formula; space group; system; method; reciprocal of the direction-averaged inverse hole effective mass [m_0]
MgCdAt4; I-4; 1 + 1 superlattice; MN15-L; 0.680